Simulation summary

## WSi2 (No. 71), -0.5% biaxial strain in the (100) plane
DFT-PBE results
density of states within about 0.4 eV of the Fermi level: 0.125 states/eV per atom

## SnPd2Li (No. 225)
DFT-PBEsol results
formation energy: -0.66 eV per atom

## NbW2 (I4/mmm), neutral W vacancy, 27-atom cell, W-rich
DFT-PBE results
remark: doubtful
formation energy: 3.82 eV

## SrCaOsH6 (F-43m)
PW91 results
remark: doubtful
hole mass (harmonic mean over directions): 6.462 m_e

## Si9C (No. 44)
Tersoff (force field) results
bulk modulus: 110 GPa

## CaGa2C2 (P2/m), (110) surface, 10.2 Å film
r2SCAN+rVV10 results
work function: 3.47 eV

## Ga2ScAlO6 (P1)
r2SCAN+rVV10 results
formation energy: -2.82 eV per atom

## NbTaTeSe7 (No. 1)
PBE+SOC results
remark: doubtful: it includes the strain energy of another functional's geometry
formation energy: -0.48 eV per atom

## (100) Pb2SSe surface (No. 129), 8.6-Å-thick slab
DFT-PBEsol results
electron affinity: 3.53 eV

## (001) Zn2Mg3O5 surface (No. 71), 15.1-Å-thick slab
DFT-r2SCAN results
ionization energy: 5.94 eV

## (11-20) In5P3As2 surface (No. 160), 4.3-Å-thick slab
DFT-r2SCAN results
remark: doubtful: it includes the strain energy of another functional's geometry
surface energy: 0.52 J/m²

## δ′-NbN, v_{Nb}[0] defect, 36-atom host supercell
DFT (LDA) results
density of states within about 0.4 eV of the Fermi level: 0.271 states/eV per atom